DFT results

* gaseous ZrI2, name: zirconium diiodide: ωB97M-V//ωB97X-D3(BJ) Zr 4d share of the orbital emptied by vertical ionization 51 %, Zr 5s share of the orbital emptied by vertical ionization 43 %, root-mean-square radius of the orbital emptied by vertical ionization 1.7 Å